DFT (PBEsol) run on CoAl in Pm-3m, free-standing 0.8 nm thick (110) film, 4 atomic layers, with 8.9 N atoms/nm² adsorbed in an ordered layer on the top face (remark: the adsorbed layer is unstable against desorbing as molecules) finished: relaxed interlayer spacing (layers 1 and 2 from the top) = 2.080 Å, relaxed interlayer spacing (layers 2 and 3 from the top) = 1.996 Å, relaxed interlayer spacing (layers 3 and 4 from the top) = 2.014 Å
r2SCAN meta-GGA run on MoSi2 in I4/mmm, #139, free-standing (001) slab, 0.78 nm thick,, 6 atomic planes, both surfaces ending in Si 1.29 Å above the adjacent Mo plane as cut, ordered H overlayer adsorbed on the upper surface at a coverage of 9.7 atoms nm⁻² finished: relaxed interlayer spacing (layers 1 and 2 from the top) = 1.328 Å, relaxed interlayer spacing (layers 2 and 3 from the top) = 1.261 Å, relaxed interlayer spacing (layers 3 and 4 from the top) = 1.278 Å
r2SCAN meta-GGA run on NiSi2 in Fm-3m, #225, free-standing (111) slab, 1.55 nm thick,, atomic layers: 15, termination: Si on Ni (both surfaces), as-cut outer layer spacing: 0.78 Å finished: relaxed interlayer spacing (layers 1 and 2 from the top) = 0.709 Å, relaxed interlayer spacing (layers 2 and 3 from the top) = 0.696 Å, relaxed interlayer spacing (layers 3 and 4 from the top) = 1.589 Å
r2SCAN meta-GGA run on Al in Fm-3m, #225, free-standing (111) slab, 0.69 nm thick,, 3 atomic layers thick, top surface covered by an ordered hydrogen overlayer at 7.3 atoms nm⁻² (remark: the adsorbed layer is unstable against desorbing as molecules) finished: relaxed interlayer spacing (layers 1 and 2 from the top) = 2.255 Å, relaxed interlayer spacing (layers 2 and 3 from the top) = 2.310 Å
r2SCAN meta-GGA run on Ir in Fm-3m, free-standing 3 nm thick (110) film, 22 atomic layers finished: relaxed interlayer spacing (layers 1 and 2 from the top) = 1.175 Å, relaxed interlayer spacing (layers 2 and 3 from the top) = 1.433 Å, relaxed interlayer spacing (layers 3 and 4 from the top) = 1.357 Å
r2SCAN meta-GGA run on AlRh in Pm-3m, #221, free-standing (100) slab, 1.94 nm thick,, 13-layer slab, Al-terminated on both sides (remark: magnetic here, unlike the bulk, perhaps spuriously) finished: relaxed interlayer spacing (layers 1 and 2 from the top) = 1.421 Å, relaxed interlayer spacing (layers 2 and 3 from the top) = 1.543 Å, relaxed interlayer spacing (layers 3 and 4 from the top) = 1.497 Å
r2SCAN meta-GGA run on Ni2Si in Pnma, #62, free-standing (001) slab, 0.35 nm thick,, atomic layers: 6, termination: Ni on Si (both surfaces), as-cut outer layer spacing: 0.64 Å finished: relaxed interlayer spacing (layers 1 and 2 from the top) = 0.328 Å, relaxed interlayer spacing (layers 2 and 3 from the top) = 0.651 Å, relaxed interlayer spacing (layers 3 and 4 from the top) = 0.503 Å
r2SCAN meta-GGA run on Au in Fm-3m, #225, free-standing (111) slab, 0.95 nm thick,, 4-layer slab finished: relaxed interlayer spacing (layers 1 and 2 from the top) = 2.391 Å, relaxed interlayer spacing (layers 2 and 3 from the top) = 2.345 Å, relaxed interlayer spacing (layers 3 and 4 from the top) = 2.391 Å
r2SCAN meta-GGA run on Ru in P6_3/mmc, #194, free-standing (0001) slab, 0.64 nm thick,, 3 atomic layers thick, top surface covered by an ordered fluorine overlayer at 7.9 atoms nm⁻² finished: relaxed interlayer spacing (layers 1 and 2 from the top) = 2.037 Å, relaxed interlayer spacing (layers 2 and 3 from the top) = 2.073 Å
r2SCAN meta-GGA run on AlNi in Pm-3m, #221, free-standing (110) slab, 0.61 nm thick,, 3 atomic layers thick, top surface covered by an ordered oxygen overlayer at 8.6 atoms nm⁻² finished: relaxed interlayer spacing (layers 1 and 2 from the top) = 2.082 Å, relaxed interlayer spacing (layers 2 and 3 from the top) = 2.012 Å
r2SCAN meta-GGA run on Al2Cu in I4/mcm, #140, free-standing (101) slab, 1.12 nm thick,, atomic layers: 18, termination: Al on Cu (both surfaces), as-cut outer layer spacing: 0.34 Å (remark: partly reconstructed from the ideal cut) finished: relaxed interlayer spacing (layers 1 and 2 from the top) = 0.263 Å, relaxed interlayer spacing (layers 2 and 3 from the top) = 0.385 Å, relaxed interlayer spacing (layers 3 and 4 from the top) = 1.149 Å
r2SCAN meta-GGA run on MoP in P-6m2, #187, free-standing (0001) slab, 0.48 nm thick,, 3-layer slab, Mo-terminated on both sides finished: relaxed interlayer spacing (layers 1 and 2 from the top) = 1.458 Å, relaxed interlayer spacing (layers 2 and 3 from the top) = 1.458 Å
r2SCAN meta-GGA run on WSi2 in I4/mmm, #139, free-standing (110) slab, 0.45 nm thick,, 2-layer slab finished: relaxed interlayer spacing (layers 1 and 2 from the top) = 2.277 Å
r2SCAN meta-GGA run on TaP in I4_1md, #109, free-standing (100) slab, 0.66 nm thick,, 4-layer slab finished: relaxed interlayer spacing (layers 1 and 2 from the top) = 1.558 Å, relaxed interlayer spacing (layers 2 and 3 from the top) = 1.739 Å, relaxed interlayer spacing (layers 3 and 4 from the top) = 1.558 Å
r2SCAN meta-GGA run on ScAl3 in Pm-3m, #221, free-standing (100) slab, 0.61 nm thick,, 3-atomic-layer slab, Al termination on both surfaces, ordered N overlayer adsorbed on the upper one at a coverage of 6 atoms/nm² finished: relaxed interlayer spacing (layers 1 and 2 from the top) = 2.119 Å, relaxed interlayer spacing (layers 2 and 3 from the top) = 2.155 Å
r2SCAN meta-GGA run on IrSi in Pnma, #62, free-standing (101) slab, 0.42 nm thick,, atomic layers: 6, termination: Ir on Si (both surfaces), as-cut outer layer spacing: 0.21 Å (remark: partly reconstructed from the ideal cut) finished: relaxed interlayer spacing (layers 1 and 2 from the top, negative as they have swapped) = -0.581 Å, relaxed interlayer spacing (layers 2 and 3 from the top) = 0.434 Å, relaxed interlayer spacing (layers 3 and 4 from the top) = 1.922 Å